DFT results

Q: What does r2SCAN give for an O atom (bonded to 1 In, 1 Ga and 1 Zn; to 1 In and 3 Zn without the defect; 1.64 Å from the defect) at an O vacancy holding one H (charge +1; as H on metal; the missing O was bonded to 1 In, 1 Ga and 1 Zn; nearest metals In at 1.7 Å, Ga at 2.1 Å, Zn at 2.2 Å, Zn at 2.8 Å and Ga at 3.0 Å) in amorphous InGaZnO₄ generated with a cooling rate of 3 K/ps (remark: such values missed their lab check; a learned potential made the glass)?
A: The C_Q (e²qQ/h) of ¹⁷O is 5.07 MHz and the asymmetry parameter of the nuclear quadrupole interaction is 0.72.